Simulation summary

[DD-PBE0] F at an interstitial site in amorphous In-Zn oxide (In:Zn = 1:3 at. ratio), mean over sites, Fermi level at the conduction band minimum, against ½F2 (remark: a learned potential made the glass; not checked against measurements): formation energy in charge state -1 = -3.06 eV
[r2SCAN+rVV10] pristine TiN(100), reaction MoO2Cl2 → MoO2Cl* + Cl* at a full inhibitor layer of acetylacetone (enol) (bound by Hacac → C5H7O2* + ½ H2; 3.4 per nm²), less one molecule per cell,, 1.78 nm² cell (remark: not checked against measurements): final-state energy with products adsorbed, relative to reactants at infinite separation = -3.81 eV
[scalar-relativistic PBE0] an isolated pair of neutral Mn and Rh atoms, lowest electronic state found, relative to the separate atoms (remark: not checked against measurements): interaction potential at an internuclear distance of 2 Å = -1.097 eV
[r2SCAN+rVV10] polar o-ZrO2 with 6.25% of the cations replaced by Ce, (111) film at +1% biaxial strain, one quasi-random Zr30Ce2O64 cell: Z*(Ce), mean = 5.52 e, Z*(Zr), mean = 5.40 e, Z*(O), mean = -2.71 e
[B3LYP-D4/C-PCM] first transition state in the aqueous cleavage of the Si-N bond of Si(NH2)2(OH)-N(SiH3)2 (a cluster model of silicon nitride) by water, 3 further explicit waters, in pure water, associative path; at this point: Si-O forms and 2 H transfers: Si–N(leaving group) distance = 1.756 Å, abs(ν_imag) = 830 cm⁻¹, length of the forming Si–O bond = 2.090 Å, angle between the forming bond and the leaving-group bond = 90 degrees
[r2SCAN] B3 aluminum arsenide, Sn on the As site (Sn_As) (remark: the spin is unsure): unpaired-spin count for q = +2 = 1, unpaired-spin count for q = 0 = 1, unpaired-spin count for q = -1 = 0.0, Sn local moment for q = +2 (PAW sphere) = 0.26 Bohr magnetons, Sn local moment for q = 0 (PAW sphere) = 0.22 Bohr magnetons
[PBE0-D3(BJ) on r2SCAN+rVV10 geometries] Si36O75H6 model of amorphous SiO2 with a 1:6 OH-to-Si ratio, reaction Si-OH + NH3 → Si-NH2 + H2O of one molecule with one Si-OH bond, at one 1.61 Å bond picked for a low transition state, with the attacked Si bonded to 4 O, and the leaving O to 1 H and 1 Si at an angle of 131° to the bond (remark: not checked against measurements; the glass is a bond-switching model): E(pre-reaction complex) − E(empty glass) − E(free molecule) = -0.27 eV
[LAK on r2SCAN geometries] amorphous InGaZnO4, Zn atom (bonded to 5 O; 2.97 Å from the defect) at interstitial H (charge -1; as H on metal; nearest metals Zn at 1.6 Å, Ga at 1.7 Å, Zn at 3.0 Å, Zn at 3.2 Å and Ga at 3.3 Å) (remark: such values missed their lab check; a learned potential made the glass; usually not the lowest form at this charge; the sign means little, as η is near 1): ⁶⁷Zn quadrupolar coupling constant C_Q = 12.5 MHz
[HSE06 (relaxed in HSE06)] F occupying the oxygen site in amorphous 5:1:3 In-Ga-Zn oxide, mean over sites, Fermi level at the conduction band minimum, against ½F2 and ½O2 (remark: a learned potential made the glass; not checked against measurements; some sites trap no further electrons): formation energy in charge state +1 = -1.18 eV
[rev-vdW-DF2] Si(100)-(2×1), with one H on each dimer atom, band of the antisymmetric C-H stretch of CH2 bonded to C and N (one mode per cell) at the reacting site after the step Si-H* + Hf(NEtMe)4 → Si-Hf(NEtMe)3* + HNEtMe, 1.2 nm² cell (remark: the product may have lower forms): harmonic wavenumber = 2862 cm⁻¹
[r2SCAN+rVV10] OH-terminated amorphous HfO2 (6.7 OH nm⁻²), reaction O-H* + Ru(C6H6)(chd) → O-Ru(C6H6)(chd·H)* (Ru(C6H6)(chd) = (benzene)(1,3-cyclohexadiene)ruthenium), 1.19 nm² cell (remark: this method missed its lab check on barriers; a lower path may exist; one patch of a glass that a learned potential made): ΔE‡ (from the adsorbed state) = 1.14 eV, TS energy relative to separated reactants = -0.10 eV
[ωB97X-D3(BJ)] gaseous AsF5⁻, doublet, anion of: arsenic pentafluoride: zero-point vibrational energy = 0.297 eV, harmonic frequency of the softest vibrational mode = 157 cm⁻¹, maximum harmonic vibrational wavenumber = 694 cm⁻¹
[HSE06 on r2SCAN geometries] amorphous In-Ga-Zn-O (In:Ga:Zn = 2:2:1), In atom (bonded to 5 O and 1 H; to 5 O without the defect; 2.22 Å from the defect) at interstitial H (charge -1; as H on metal; nearest metals In at 1.9 Å, In at 2.0 Å, In at 2.2 Å, Zn at 2.9 Å and Ga at 3.2 Å) (remark: such values missed their lab check, which had only other elements; a learned potential made the glass; usually not the lowest form at this charge; the sign means little, as η is near 1): ¹¹⁵In C_Q = -167 MHz
[one-shot HSE06 on r2SCAN+rVV10 orbitals and geometries] M-phase (P21/c) Hf0.5Zr0.5O2 (111) film with 4 layers of metal ions and vacuum on both sides, Hf and Zr in alternate planes, bare (remark: this method missed its lab check; the k-mesh can miss a band edge): ionization energy from the bulk VBM averaged over both surfaces = 8.02 eV
[r2SCAN] 4H-silicon carbide, defect pair of an interstitial O atom and an interstitial F atom (O_i–F_i), 4H polytype, charge -1, on the C site with 4 Si at 1.88 to 1.90 Å, atom: O with 1 C at 1.43 Å and 2 Si at 1.63 to 1.91 Å, part of the defect: ground-state Bader charge of O = -1.44 e
[r2SCAN-D4/SMD//B3LYP-D4 with no outer waters and a literature proton hydration energy] reaction [VO(C2H5NO2)(OH)2(H2O)2]⁺ ⇌ [VO2(C2H4NO2)(H2O)] + 2 H2O + H⁺ in aqueous solution, ligand, in any protonation state: glycinate (remark: the same calculation in ωB97M-V/SMD missed its lab check; the method's mean absolute error on like measurements is 4.0 log units): acid dissociation constant (pKa) at 25 °C = -2.2
[r2SCAN] Σ73 (1 1 12)[1-10] symmetric tilt grain boundary in bcc Mo (remark: may depend on the cell's size): largest cavity radius, center to nearest nucleus = 2.22 Å
[ωB97M-V//r2SCAN+rVV10] amorphous SiO2 with 1.4 free OH per nm², ligand transfer O* + SOCl2 → O-SOCl* + Cl*, which hands Cl to a top Si atom (originally bonded to 4 O), 1.45 nm² cell (remark: not checked against measurements; one patch of a glass that a learned potential made; the site is in a strained three-membered ring; the surface is metastable, as it has a lower form): adsorption energy before reaction (negative if bound) = -0.83 eV, reaction energy relative to the separated reactants = -1.46 eV
[ωB97M-V//ωB97X-D3(BJ)] dissociative electron ionisation of an isolated MnI(CO) molecule into Mn(CO)⁺, atomic iodine and 2 outgoing electrons (remark: not checked against measurements): reaction threshold energy from thermochemistry at 0 K = 9.72 eV
[r2SCAN with semicore states] amorphous In-Ga oxide (In:Ga = 3:1), O atom (bonded to 4 In at 2.13 to 2.40 Å), defect-free, quenched sample 3 (remark: such values missed their lab check; a learned potential made the glass): ¹⁷O quadrupolar coupling constant C_Q = -1.91 MHz
[LDA on rescaled PBEsol geometries] molybdenum disilicide, step along [1-10] on the (110) surface, C11b structure, unreconstructed, one layer high, from the vicinal (2 2 -1) surface with terraces 15.6 Å wide, lowest-energy edge termination in PBEsol at midway chemical potentials, whose least coordinated atom is Si with 5 neighbours, with 1 more Si atom per period than the crystal and its terraces would have (remark: such dipoles came out smaller than the few measured ones): step dipole moment per repeat unit (positive when it reduces the work function) = -0.078 D
[ωB97M-V//r2SCAN+rVV10] LaF3(0001), reaction La(HCOO)2* + F* + HCOOH(g) → La(HCOO)3* + HF(g) at a top La atom (originally bonded to 9 F), 1.33 nm² cell (remark: not checked against measurements): energy of reaction for ligand uptake = -0.10 eV
[harmonic transition-state theory on RPBE//rev-vdW-DF2] the reaction Cu(CF3C(O)CC(CF3)O)* → Cu* + CF3C(O)CC(CF3)O* on Al-terminated θ-CuAl2(001) (remark: the surface itself rearranges): log10 k_b (s⁻¹ per site, unit coverages) at 300 °C = 5.8
[PBEsol ΔSCF on r2SCAN+rVV10 geometries] O(2×2)/Ru(0001) surface with hcp-site O at 1/4 ML coverage, N atom (bonded to H, C and N) of intact adsorbed benzotriazole, coverage 0.99 per nm² (remark: its lab check passed, but had no case like this): Fermi-referenced N 1s XPS binding energy calibrated to a single measured peak = 400.57 eV